Calculated properties

PBEsol predicts that Si: silicon with 3 Si removed, in charge state −2, structure 261d5c has an energy relative to the initial configuration of -1.39 eV. PBEsol gives HfO2: polar orthorhombic HfO2 with 1 La and 1 Zr added, and 2 Hf and 1 O removed, in charge state −2, structure 1db9b6 an energy relative to the initial configuration of -0.02 eV.